First-principles data

PbSi3CGe3 in Cm, no. 8
functional: GGA-PBEsol
lattice constant a: 7.759 Å
lattice constant b: 7.658 Å
lattice constant c: 6.533 Å
density: 5.452 g/cm³
mean distance to the nearest neighbour: 2.151 Å
β of the conventional cell: 125.1 °

ordered In0.5Ga0.5N in Pmn21, no. 31, S substitutional on N (next to 3 Ga and 1 In), 6.25% S-doped
functional: GGA-PBE
lattice constant a: 3.439 Å
lattice constant b: 5.991 Å
lattice constant c: 5.592 Å
mean distance from the doped site to its 4 nearest neighbours: 2.420 Å
change in volume per atom: 4.438 %

Nb4AlC3 in P63/mmc, no. 194, Ga substitutional on Al, 16.7% Ga-doped
functional: r²SCAN
lattice constant a: 3.142 Å
lattice constant c: 24.23 Å
mean distance from the doped site to its 12 nearest neighbours: 3.010 Å
change in volume per atom: -0.075 %

InAl2AsSb2 in I-4m2, no. 119
functional: DFT-LDA
lattice constant a: 4.304 Å
lattice constant c: 18.16 Å
density: 4.811 g/cm³
mean distance to the nearest neighbour: 2.595 Å
shortest distance between two atoms: 2.518 Å

InAlPSb in R3m, no. 160
functional: DFT-LDA
lattice constant a: 4.187 Å
lattice constant c: 20.92 Å
density: 4.620 g/cm³
mean distance to the nearest neighbour: 2.538 Å
shortest distance between two atoms: 2.494 Å

InGa3Al2N6 in P3m1, S substituting for N (site 5 of 6), 1 in 18
functional: GGA-PBE
lattice constant a: 3.260 Å
lattice constant c: 16.23 Å
mean distance from the doped site to its 4 nearest neighbours: 2.398 Å
change in volume per atom: 3.249 %

Ba2TiSnO6 in Amm2, no. 38, Bi substitutional on Ti, sublattice concentration 1/4
functional: GGA-PBEsol
lattice constant a: 8.186 Å
lattice constant b: 5.844 Å
lattice constant c: 5.852 Å
mean distance from the doped site to its 4 nearest neighbours: 2.173 Å
change in volume per atom: 3.140 %

Hf2ZrSe5Te in P3m1, no. 156
functional: PBE+D3(BJ)
lattice constant a: 3.740 Å
lattice constant c: 18.51 Å